crystal  space group  system  functional  remark  surface energy [J/m²]  experiment
Cr(001) surface  No. 229  4.2 Å thick film  DFT-PBEsol  doubtful  3.80  Cr (bcc, Im-3m): mean surface energy 2.2 J/m²
vacancy-ordered double perovskite K2PtBr6  Fm-3m  (111) surface, 12.2 Å film  DFT-PBE  -  0.05  -
LiBO2  I-42d  (110) surface, 6.0 Å film  PBEsol+D3  doubtful: it includes the strain energy of another functional's geometry  1.34  -
beta-Nb2N(11-20) surface  No. 162  7.8 Å thick film  DFT (LDA)  -  3.41  -
Sc2VN3  P-3m1  (10-10) surface, 7.9 Å film  DFT-PBE  doubtful: it includes the strain energy of another functional's geometry  2.36  -
Ga2InNi6Mn3(10-10) surface  No. 164  7.2 Å thick film  PET-OMat-S (machine-learned potential)  -  1.70  -
WTa(110) surface  No. 221  6.9 Å thick film  EAM (force field)  -  2.21  -
AlCuNi(010) surface  No. 8  6.8 Å thick film  MACE-MPA-0 (machine-learned potential)  -  1.73  -
NbHfCN(11-20) surface  No. 160  6.3 Å thick film  DFT-r2SCAN  doubtful: it includes the strain energy of another functional's geometry  3.14  -
B2 OsHf(110) surface  -  4.6 Å thick film  MACE-MPA-0 (machine-learned potential)  -  2.35  -
NiLaSi(110) surface  No. 109  7.3 Å thick film  DFT-r2SCAN  -  1.20  -
ordered Mg0.5Zn0.5F2(100) surface  No. 113  9.5 Å thick film  DFT-PBEsol  -  0.80  -
Zn2CaP2(11-20) surface  No. 164  8.0 Å thick film  PET-OMAD-S (machine-learned potential)  -  0.87  -
C54 TiGe2(010) surface  No. 70  10.7 Å thick film  DFT (LDA)  doubtful: it includes the strain energy of another functional's geometry  1.64  -
YNbO4  P2/c  (001) surface, 10.6 Å film  DFT-PBEsol  doubtful: it includes the strain energy of another functional's geometry  1.08  -
In2O3(001) surface  No. 12  13.2 Å thick film  MACE-MPA-0 (machine-learned potential)  -  0.77  -
ZrLa2BaO6(001) surface  No. 14  9.0 Å thick film  DFT-PBEsol  -  0.78  -
ordered Zr0.5Ti0.5Si(010) surface  No. 11  5.5 Å thick film  PET-MAD-S 1.6 (machine-learned potential)  -  1.97  -
PtSTe(11-20) surface  No. 156  9.6 Å thick film  PBE+rVV10L  doubtful: it includes the strain energy of another functional's geometry  1.08  -
Cd3Pd(111) surface  No. 221  4.8 Å thick film  PET-MAD-S 1.6 (machine-learned potential)  -  0.73  -
ZrC(11-20) surface  No. 160  9.9 Å thick film  DFT (LDA)  doubtful: it includes the strain energy of another functional's geometry  2.46  ZrC (Fm-3m): mean surface energy 0.9 J/m²
rock-salt ZnO  Fm-3m  (001) surface, 17.1 Å film  DFT-PBE  doubtful: it includes the strain energy of another functional's geometry  0.49  -
WC-type NbN(11-20) surface  -  8.8 Å thick film  PW91  doubtful: it includes the strain energy of another functional's geometry  2.88  -
NiO  Fm-3m  (001) surface, 8.4 Å film  SevenNet-l3i5 (machine-learned potential)  not the ground state  1.25  -